Calculated properties

crystal; system; functional; remark; result
fcc nickel; molybdenum-vacancy complex (v_Ni–Mo_Ni), in the energetically most favorable arrangement on its migration route; RPBE; "a rival form or path lies close; this method missed its lab check"; Ω_rel 0.5 Å³
3C-gallium phosphide; zinc–nitrogen complex (Zn_Ga–N_P), global-minimum configuration found for each charge state; DD-r2SCAN; not checked against measurements; "trace of the relaxation volume tensor for q = -1, E_F at the VBM -22.1 Å³; defect relaxation volume in charge state -1 at E_F = E_CBM -19.2 Å³; gradient of formation energy against tensile biaxial strain, (001) plane, charge -1, p-type limit (E_F at VBM) 143 meV/%; strain derivative of the defect formation energy for uniaxial stress along [110] (tensile strain positive), charge state -1, E_F at the VBM, minimum over defect orientations 66 meV/%; upper limit over orientations of the formation energy vs. tensile strain slope, uniaxial stress along [110], charge -1, Fermi energy at the valence band edge 74 meV/%"